Computed values

PBE0-D3(BJ)//ωB97X-D3(BJ) predicts that C₅F₁₂ → CF₃CF₂CFCF₂CF₃ + F (gas phase) (parent molecule: perfluoropentane) (remark: not checked against measurements) has a ΔE_diss(0 K) of 4.61 eV.